Simulation summary

SnHfO4 in No. 115 was studied in PBEsol, where its calculated band gap equals 1.87 eV.

Within r2SCAN, Ba6Re2N6O in R-3 is found to have a calculated band gap of 0.00 eV.